{"formula": "elemental fluorine (F)", "sg": "Fmmm, No. 69", "xc": "r²SCAN0", "computed band gap [eV]": 7.38}
{"formula": "Ag3Zn8", "sg": "C2/m", "xc": "PBEsol", "density [g/cm³]": 8.780, "mean distance to the nearest neighbour [Å]": 2.700, "lattice constant a [Å]": 8.767, "lattice constant b [Å]": 3.816, "lattice constant c [Å]": 9.882, "β of the conventional cell [°]": 104.4}
{"formula": "Y₄SiO₈", "sg": "C2/m, No. 12", "xc": "mBJ", "mean electron effective mass [m_e]": 1.51}
{"formula": "Ti4Cu3", "sg": "I4/mmm", "xc": "EAM (force field)", "elastic constant C44 [GPa]": 74.51, "Poisson's ratio (Hill average)": 0.354, "longitudinal speed of sound in a polycrystal [km/s]": 5.089, "transverse speed of sound in a polycrystal [km/s]": 2.416, "elastic Debye temperature [K]": 326.5}
{"formula": "Mg₄MnSe₄Te", "sg": "I4̄, No. 82", "xc": "r²SCANh", "largest spin moment on one atom [μB]": 4.490}
{"formula": "GaBN₂", "sg": "P3m1, No. 156", "case": "+2% biaxial strain in the (0001) plane, other dimensions held", "xc": "DSH", "computed band gap [eV]": 5.09}
{"formula": "SrIrNi", "sg": "Imma", "case": "+0.8% uniaxial strain along [100]", "xc": "r2SCAN", "lattice constant a [Å]": 5.289, "lattice constant b [Å]": 5.358, "lattice constant c [Å]": 7.552, "density [g/cm³]": 10.51, "mean distance to the nearest neighbour [Å]": 2.806, "shortest distance from Ni to its first shell of neighbours [Å]": 2.666}
{"formula": "Co₇Sn", "sg": "Fm3̄m, No. 225", "case": "on the lattice of Pd7Sn", "xc": "OFR2", "net magnetic moment [μB/atom]": 1.52}
{"formula": "L1₁-ordered PtCu", "case": "-1.5% uniaxial strain along [11-20], other dimensions held", "xc": "EAM (force field)", "energy relative to the unstrained cell [meV/atom]": 2.655, "uniaxial stress, positive in tension [GPa]": -4.495}
{"formula": "Ir₃Co₄Rh", "sg": "P4mm, No. 99", "xc": "LDA", "density of states within about 0.2 eV of the Fermi level [states/eV per atom]": 1.273, "spin polarisation near the Fermi level [%]": -9.04, "largest spin moment on one atom [μB]": 1.575}
{"formula": "BaAuAgGe2", "sg": "I-4m2", "xc": "TM", "formation energy [eV/atom]": -0.43}
{"formula": "CuGePSe", "sg": "R3m, No. 160", "xc": "SCAN", "density of states within about 0.2 eV of the Fermi level [states/eV per atom]": 0.132}
{"formula": "Y₃CuAg₂Ga₃", "sg": "P6̄2m, No. 189", "xc": "PET-MAD-S 1.6 (machine-learned potential)", "volume [Å³/atom]": 20.2}
{"formula": "Pd₈Sn₃", "sg": "C2/m, No. 12", "xc": "PBEsol", "remark": "without LO-TO splitting", "highest zone-center phonon frequency [cm-1]": 205}
{"formula": "UFe₂Si₂", "sg": "I4/mmm, No. 139", "xc": "optB88-vdW", "remark": "doubtful: the cell isn't fully relaxed", "volume [Å³/atom]": 14.5}
{"formula": "Hg3ZnSe2Te2", "sg": "R3m", "xc": "PBEsol", "volume [Å³/atom]": 30.1}
{"formula": "Hf₂Ge", "sg": "I4/mcm, No. 140", "case": "-1.6% biaxial strain in the (110) plane", "xc": "r2SCAN", "volume [Å³/atom]": 18.8}
{"formula": "Ca2LaIr", "sg": "Cmcm", "xc": "SevenNet-0 (machine-learned potential)", "volume [Å³/atom]": 31.7}
{"formula": "osmium(IV) chloride (OsCl₄)", "sg": "Cmmm, No. 65", "case": "+2% biaxial strain in the (001) plane", "xc": "HSE06+D3", "largest spin moment on one atom [μB]": 1.476, "energy relative to the unstrained cell [meV/atom]": 0.540, "mean in-plane stress, positive in tension [GPa]": 0.319}
{"formula": "Ta₂Ir", "sg": "I4/mmm, No. 139", "case": "-1% uniaxial strain along [001]", "xc": "MS2", "computed band gap [eV]": 0.00}
{"formula": "C₇H₅P", "sg": "Pc, No. 7", "case": "+0.5% uniaxial strain along [010]", "xc": "HSE06+D3", "longest distance from P to its first shell of neighbours [Å]": 1.720}
{"formula": "potassium fluoroselenite (KSeO₂F)", "sg": "P2₁/m, No. 11", "xc": "SOGGA11", "hole mass (harmonic mean over directions) [m_e]": 3.361}
{"formula": "Mn3Co3Al5Ge", "sg": "Cmm2", "xc": "MACE-MPA-0 (machine-learned potential)", "lowest optical phonon at the zone centre (negative if imaginary) [cm⁻¹]": 143.2}
{"formula": "CoIn2", "sg": "Fm-3m", "xc": "SCAN", "computed band gap [eV]": 0.00}
{"formula": "Ti₄MoCu₃", "sg": "P4/mmm, No. 123", "case": "-2.4% uniaxial strain along [100]", "xc": "r2SCAN", "lattice constant c [Å]": 12.18, "density [g/cm³]": 6.735, "mean distance to the nearest neighbour [Å]": 2.669, "shortest distance from Cu to its first shell of neighbours [Å]": 2.660, "longest distance from Cu to its first shell of neighbours [Å]": 3.164, "mean transverse strain [%]": 0.943}
{"formula": "In₄O₃", "sg": "I4/mmm, No. 139", "xc": "OFR2", "density of states within about 0.2 eV of the Fermi level [states/eV per atom]": 0.306}
{"formula": "2H-gallium monoarsenide", "case": "+1.8% shear strain between [0001] and [1-100]", "xc": "r2SCAN", "hole mass (harmonic mean over directions) [m_e]": 0.138, "median energy of the optical transitions [eV]": 4.146, "energy relative to the unstrained cell [meV/atom]": 0.864, "shear stress [GPa]": 0.681, "measured": "unstrained GaAs (F-43m): hole mass = 0.5 m_e (298 K)"}
{"formula": "Nb3Ru", "sg": "Pm-3n", "case": "-1% uniaxial strain along [111]", "xc": "PBEsol", "density of states within about 0.2 eV of the Fermi level [states/eV per atom]": 0.726, "energy relative to the unstrained cell [meV/atom]": 0.841, "uniaxial stress, positive in tension [GPa]": -1.621}
{"formula": "ordered Mg₀.₅Zn₀.₅O", "sg": "P3m1, No. 156", "case": "+3% uniaxial strain along [11-20], other dimensions held", "xc": "r2SCAN", "energy relative to the unstrained cell [meV/atom]": 6.869, "uniaxial stress, positive in tension [GPa]": 6.178}
{"formula": "Sr₂SH₂", "sg": "P3̄m1, No. 164", "xc": "SG4", "transverse speed of sound in a polycrystal [km/s]": 2.880, "elastic Debye temperature [K]": 347.3}
{"formula": "HfZrS3Se", "sg": "Cm", "xc": "r²SCAN+D3(BJ)", "formation energy [eV/atom]": -1.80}
{"formula": "Ru₃Co₂NiAl₂", "sg": "P4/mmm, No. 123", "xc": "PET-OMat-S (machine-learned potential)", "elastic constant C44 [GPa]": 147.0, "Poisson's ratio (Hill average)": 0.322, "longitudinal speed of sound in a polycrystal [km/s]": 5.879, "transverse speed of sound in a polycrystal [km/s]": 3.014, "elastic Debye temperature [K]": 432.0}